Computed values

1. α-cristobalite SiO2(101) surface with 2.4 OSi(CH3)3 and 2.4 OH groups per nm², C atom (in a molecule with no bond to the surface; bonded to 4 C; one of 2 alike) of intact adsorbed 2,2,6,6-tetramethyl-3,5-heptanedione (enol), adsorption density 0.61 nm⁻²: PBEsol ΔSCF on r²SCAN+rVV10 geometries (remark: its lab check passed, but had no case like this; one of several forms of this termination) binding energy Eb of the carbon 1s level with respect to the vacuum level of the surface without adsorbates (calibrated to one measured line) 290.57 eV
2. amorphous HfO2 surface at a coverage of 6.7 F atoms per nm², C atom (bonded to 3 H and Ga; C-Ga 1.94 Å) of intact adsorbed GaMe3, adsorption density 0.84 nm⁻²: r²SCAN ΔSCF on r²SCAN+rVV10 geometries (remark: its lab check passed, but had no case like this; one small patch, and a learned potential made the glass; the surface is metastable, as it has a lower form) binding energy Eb of the carbon 1s level with respect to the vacuum level of the surface without adsorbates (calibrated to one measured line) 288.77 eV